When C15H20O4S in P-1 is calculated with r2SCAN+rVV10, the n-type DOS effective mass is 6.7 mₑ, the NC (300 K) is 4.4e+20 per cm³, the energy offset of the second conduction band from the first is 0.14 eV, the effective mass (holes) is 21 mₑ, the hole DOS mass mdh is 11 mₑ and the effective DOS Nv (T = 300 K) is 9.1e+20 per cm³.
We ran r2SCAN+rVV10 on CdSiSb2 in I-42d, #122 and found that its n-type DOS effective mass is 0.057 mₑ, its NC (300 K) is 3.4e+17 per cm³, its energy offset of the second conduction band from the first is 0.38 eV, its effective mass (holes) is 0.22 mₑ, its hole DOS mass mdh is 0.24 mₑ and its effective DOS Nv (T = 300 K) is 3e+18 per cm³.